r2SCAN on r2SCAN+rVV10 geometries predicts that a C atom (in C4HF6; bonded to H, F and 2 C) of reacted hexafluorobutadiene (turned into C4HF6 (with H from the slab, on Hf and O)) on HfO2(001) (monoclinic, hydroxylated, bridging OH at 7.6 nm⁻²) (coverage 0.95 per nm²) (remark: other products may be lower) has a Bader charge of C (ground state) of 0.45 e, a Bader charge of C (with the core hole, counting its charge) of -0.56 e and an adsorbate's gain of Bader electrons with the core hole (which overstates the charge transfer) of 0.21.